compound & symmetry & case & functional & remark & result \\
\hline
TiVFeCo & F-43m & $\mathrm{Sc_{Ti}}$, substitution level 1/8 & PBEsol+DMFT & - & largest screened d-shell local moment in the paramagnetic phase 0.714 Bohr magnetons; instantaneous d-shell moment (maximum over sites) 1.972 Bohr magnetons \\
Mg$_3$Pt$_{12}$Bi & P4/mmm & $\mathrm{v_{Pt}}^{0}$ (site 5 of 5), 32-atom supercell & DFT-r2SCAN & - & mean radial displacement of the defect's first coordination shell (positive outward) -0.034 Å; largest displacement of a host atom 0.244 Å \\
4H-tin(IV) sulfide & - & $\mathrm{Pb_{Sn}}$, substitution level 1/8 & rVV10 & - & computed energy gap between occupied and unoccupied states 0.153 eV \\
Mg$_2$PdSn$_2$ & I4$_1$/amd & (001) slab, 9.8 Å thin film & DFT-PBEsol & doubtful & N(E) within ~0.2 eV of E$_F$ 0.448 states/eV per atom \\